O vacancy holding two H in amorphous InGaZnO4 (cooled at 3 K/ps) / r²SCAN (remark: a learned potential made the glass; not checked against measurements; in r2SCAN it would probably ionise first at some sites) / standard deviation over sites of the lowest single-hop barrier (charge 0, from two H on metals to H2): 0.25 eV